crystal, space group, case, functional, surface energy σ [J/m²]
La2H3O, Pn-3m, (221)-oriented surface, r2SCAN+rVV10, 0.84
Cs3SCl, Pnma, (001)-oriented surface, r2SCAN meta-GGA, 0.15
ordered Mg0.125Cd0.875O, P3m1, (10-10)-oriented surface, r2SCAN meta-GGA, 0.91
BeZnSi2As4, I-4, (102)-oriented surface, r2SCAN meta-GGA, 0.91
Al5As3S3, Cm, (110)-oriented surface, r2SCAN meta-GGA, 0.77
CaTa4O11, P6322, (11-20) surface, r2SCAN+rVV10, 1.22
AgZn2BO4, I-42m, (103)-oriented surface, r2SCAN meta-GGA, 0.95
CoAl2, Fd-3m, "(331)-oriented surface, spin polarisation off", r2SCAN meta-GGA, 1.98